First-principles data

CoTlF3 in P4/mmm, tetragonal by DFT (LDA) => net magnetic moment μ 0.00 μ_B/atom
BaCa3Ge4O12 in Pm, -2.4% biaxial strain in the (100) plane by DFT (PBEsol) => average of the two in-plane principal stresses (tension taken as positive) -9.125 GPa
GaLiLa in P63/mmc, hexagonal by DFT (r2SCAN) => DOS near EF (about ±0.2 eV) 0.929 states/eV per atom, G_VRH 15.02 GPa, polycrystalline Young's modulus (Hill) 39.88 GPa, single-crystal elastic constant C11 89.64 GPa, single-crystal elastic constant C12 24.76 GPa, single-crystal elastic constant C13 27.46 GPa
C5BCl2MnO5 in Fdd2, orthorhombic, at 2 GPa by r²SCAN+rVV10 => calculated VBM–CBM gap 3.97 eV
CrCs2OBr5 in I4mm, tetragonal by DFT (PBEsol) => directionally averaged hole effective mass (harmonic mean) 1.066 m_0, largest local magnetic moment (spin contribution) 1.099 μ_B
Zr3Ni4Ge4 in Immm by SevenNet-l3i5 (machine-learned potential) => cell volume per atom 15.3 Å³/atom
C6H9N3Te2 in P21, monoclinic by r²SCAN+D3(BJ) => cell volume per atom 12.7 Å³/atom
C6H6AlIO2 in P-1, triclinic by rVV10 => formation energy -0.48 eV atom⁻¹
ZnCa2S3 in P-3m1, trigonal by MACE-MPA-0 (machine-learned potential) => formation energy -1.56 eV atom⁻¹
double perovskite YBa2SbO6 in Fm-3m, cubic, +4.5% shear strain between [110] and [001] by AM05 => calculated smallest valence-to-conduction band gap at the same k-point 3.959 eV
Cu2NiRh3 in P4mm, tetragonal by PET-OMat-S (machine-learned potential) => cell volume per atom 12.9 Å³/atom
T′-phase CuLa2O4, +3.6% shear strain between [100] and [001] by PET-MAD-S 1.6 (machine-learned potential) => strain energy Es 2.659 meV/atom, shear stress 1.639 GPa